{"formula": "bare (100) face of TiN", "case": "reaction Mo(CO)6 → Mo(CO)5* + CO* at a full inhibitor layer of methanethiol (bound by MeSH → CH3S* + ½ H2; 6.2 per nm²), less one molecule per cell,, 1.78 nm² surface unit cell, gas-phase pressure of 10 Pa", "xc": "transition-state theory on optB88-vdW//r2SCAN+rVV10", "remark": "not checked against measurements; the product can fall back, so it assumes a further step that takes 1 s; with estimated vibrations", "log10 of the net turnover frequency in s⁻¹ at 150 °C, neglecting competing reactions": -18.5, "log10 of the net turnover frequency in s⁻¹ at 250 °C, neglecting competing reactions": -18.0, "log10 of the net turnover frequency in s⁻¹ at 350 °C, neglecting competing reactions": -17.6}
{"formula": "wurtzite CoO(0001) with 5.7 bridging OH per nm² (a model of native cobalt oxide)", "case": "reaction O-[C4H12NSi]* + Hf(NMe2)4 → O-Hf(NMe2)3* + [C4H12NSi]NMe2 (Hf(NMe2)4 = tetrakis(dimethylamido)hafnium) at a full inhibitor layer of bis(dimethylamino)dimethylsilane (bound by SiMe2(NMe2)2 + H* → SiC4H12N* + C2H7N; 2.8 per nm²), 1.40 nm² surface unit cell, gas-phase pressure of 10 Pa", "xc": "transition-state theory on optB88-vdW//r2SCAN+rVV10", "remark": "not checked against measurements; from a constrained structure, not a true saddle; other bonds change too; this method nearly closes the oxide's gap; with estimated vibrations", "log10 of the surface reaction rate constant relative to the adsorbed state, k in s⁻¹, T = 250 °C": -35.1, "log10 of the reactive sticking coefficient at 250 °C": -47.1}
{"formula": "a-HfO₂ with an OH site density of 6.7 sites/nm²", "case": "tetrakis(dimethylamido)hafnium adsorbed on a full inhibitor layer of butanoic acid (bound by nPrCOOH + OH* → C4H7O2* + H2O; 5.0 per nm²), less one molecule per cell,, in-plane cell area 1.19 nm²", "xc": "transition-state theory on ωB97M-V//r2SCAN+rVV10", "remark": "not checked against measurements; one patch of a glass that a learned potential made; with estimated vibrations", "Arrhenius activation energy of molecular desorption at 250 °C [eV]": 0.89, "log10 of the rate coefficient for molecular desorption in s⁻¹ at 150 °C": 8.5, "log10 of the rate coefficient for molecular desorption in s⁻¹ at 250 °C": 10.6, "log10 of the rate coefficient for molecular desorption in s⁻¹ at 350 °C": 11.9}
{"formula": "silicon (100) surface, 2×1 dimer reconstruction, with one chlorine atom on each dimer atom", "case": "reaction MoOCl4 → MoOCl4 (which only trades Cl with the surface, and is left with no bond to it), 1.18 nm² surface unit cell, gas-phase pressure of 10 Pa", "xc": "transition-state theory on HSE06-D3(BJ)//r2SCAN+rVV10", "remark": "r2SCAN+rVV10 missed its lab check on sticking probabilities; a product has no bond to the surface, and might desorb; the product can fall back, so it assumes a further step that takes 1 s; the saddle covers only part of the step", "log10 of the net turnover frequency in s⁻¹ at 150 °C, neglecting competing reactions": -9.0, "log10 of the net turnover frequency in s⁻¹ at 250 °C, neglecting competing reactions": -9.6, "log10 of the net turnover frequency in s⁻¹ at 350 °C, neglecting competing reactions": -10.1, "log10 of the net turnover frequency in s⁻¹ at 450 °C, neglecting competing reactions": -10.4}
{"formula": "a-MoO₃ surface (4.1 OH nm⁻²) representing the native oxide of molybdenum", "case": "reaction O-[C4H12NSi]* + Ru(EtCp)2 → O-Ru(EtCp)* + [C4H12NSi]EtCp (Ru(EtCp)2 = bis(ethylcyclopentadienyl)ruthenium) at a full inhibitor layer of bis(dimethylamino)dimethylsilane (bound by SiMe2(NMe2)2 + H* → SiC4H12N* + C2H7N; 2.0 per nm²), less one molecule per cell,, 1.46 nm² surface unit cell, gas-phase pressure of 10 Pa", "xc": "transition-state theory on optB88-vdW//r2SCAN+rVV10", "remark": "not checked against measurements; from a constrained structure, not a true saddle; its electronic state is in doubt; one patch of a glass that a learned potential made; the adsorbed precursor is ionized, so this holds only at about one per cell; with estimated vibrations", "log10 of the net turnover frequency in s⁻¹ at 150 °C, neglecting competing reactions": -27.8, "log10 of the net turnover frequency in s⁻¹ at 250 °C, neglecting competing reactions": -22.3, "log10 of the net turnover frequency in s⁻¹ at 350 °C, neglecting competing reactions": -18.8}
{"formula": "bare Cu(111)", "case": "reaction Ru(PhEt)(Et-chd) → Ru(PhEt)* + Et-chd* (Ru(PhEt)(Et-chd) = (1-ethyl-1,4-cyclohexadiene)(ethylbenzene)ruthenium) at a full inhibitor layer of aniline (bound by aniline → C6H6N* + ½ H2; 5.4 per nm²), less one molecule per cell,, 1.48 nm² cell, gas at 10 Pa", "xc": "transition-state theory on optB88-vdW//r2SCAN+rVV10", "remark": "not checked against measurements; a surface atom is drawn up, over an unknown barrier; from a constrained structure, not a true saddle; the final products' energy is unknown; the inhibitors move aside, over an unknown barrier; with estimated vibrations", "log10 of the net turnover frequency in s⁻¹ at 150 °C, neglecting competing reactions": -26.0, "log10 of the net turnover frequency in s⁻¹ at 250 °C, neglecting competing reactions": -20.9, "log10 of the net turnover frequency in s⁻¹ at 350 °C, neglecting competing reactions": -17.5}
{"formula": "bare cubic-phase TaN(100) with a distortion", "case": "reaction HfCp2Cl2 → Hf(C5H5)2Cl* + Cl* (HfCp2Cl2 = dichlorobis(cyclopentadienyl)hafnium), in-plane cell area 1.54 nm²", "xc": "r2SCAN+rVV10", "remark": "a structure isn't fully relaxed; the ideal slab's distortion is peculiar to this cell", "qB(reacting Ta, TS) from Bader charge analysis [e]": 1.90, "qB(reacting Hf, TS) from Bader charge analysis [e]": 2.19, "qB(reacting Cl, TS) from Bader charge analysis [e]": -0.74}
{"formula": "bare W(110) surface", "case": "reaction HfCl4 → HfCl3* + Cl* at a full inhibitor layer of phenylphosphonic acid (bound by PhPO3H2 → PC6H6O3* + ½ H2; 2.0 per nm²), less one molecule per cell,, in-plane cell area 1.48 nm²", "xc": "rev-vdW-DF2//r2SCAN+rVV10", "remark": "not checked against measurements; other bonds change too", "apparent barrier (transition state vs. separated reactants) [eV]": -3.12, "shift of the transition-state energy by the inhibitor, inhibited less uninhibited surface, each at its best site [eV]": -0.50, "reaction energy from the separated reactants to the adsorbed products [eV]": -3.18}
{"formula": "bare Ru(101̄0) surface", "case": "reaction MoCl5 → MoCl4* + Cl*, in-plane cell area 0.92 nm²", "xc": "optB88-vdW//r2SCAN+rVV10", "remark": "not checked against measurements; its electronic state is in doubt; r2SCAN+rVV10's magnetism here may be an artefact", "reaction energy from the separated reactants to the adsorbed products [eV]": -7.40}
{"formula": "a-SiO₂ with an OH site density of 4.1 sites/nm²", "case": "reaction Mo(MeCp)(CO)2(NO) → Mo(MeCp)(CO)(NO)* + CO (Mo(MeCp)(CO)2(NO) = dicarbonyl(methylcyclopentadienyl)(nitrosyl)molybdenum) at a full inhibitor layer of bis(dimethylamino)dimethylsilane (bound by SiMe2(NMe2)2 + H* → SiC4H12N* + C2H7N; 2.1 per nm²), less one molecule per cell,, in-plane cell area 1.45 nm²", "xc": "r2SCAN+rVV10", "remark": "one patch of a glass that a learned potential made; the reference layer relaxed to a lower form; the slab has a lower form", "qB(reacting O, TS) from Bader charge analysis [e]": -1.67, "qB(reacting Mo, TS) from Bader charge analysis [e]": 1.48, "qB(reacting C, TS) from Bader charge analysis [e]": 1.11}
{"formula": "amorphous Al2O3 with 7.2 OH per nm²", "case": "reaction [C7H5O2]* + MoCl5 → Cl* + [C7H5O2]MoCl4* at a full inhibitor layer of benzoic acid (bound by PhCOOH + OH* → C7H5O2* + H2O; 4.5 per nm²), 1.11 nm² cell, gas at 10 Pa", "xc": "transition-state theory on optB88-vdW//r2SCAN+rVV10", "remark": "not checked against measurements; from a constrained structure, not a true saddle; one patch of a glass that a learned potential made; the final products' energy is unknown; the slab has a lower form; with estimated vibrations", "log10 of the net turnover frequency in s⁻¹ at 250 °C, neglecting competing reactions": -34.5, "log10 of the net turnover frequency in s⁻¹ at 400 °C, neglecting competing reactions": -27.3, "log10 of the net turnover frequency in s⁻¹ at 550 °C, neglecting competing reactions": -22.8}
{"formula": "hydroxylated m-ZrO₂(1̄11) with 4.5 bridging OH/nm²", "case": "reaction Zr(NMe2)4 → Zr(NMe2)3* + NMe2* (Zr(NMe2)4 = tetrakis(dimethylamido)zirconium) at a full inhibitor layer of aniline (bound by aniline + OH* → C6H6N* + H2O; 2.3 per nm²), less one molecule per cell,, in-plane cell area 1.33 nm²", "xc": "r2SCAN+rVV10", "Zr–O distance between the reacting atoms in the transition state [angstrom]": 2.08, "reacting N-Zr distance at the transition state (shorter of two) [angstrom]": 2.47, "longer reacting N–Zr bond distance at the saddle point [angstrom]": 2.75}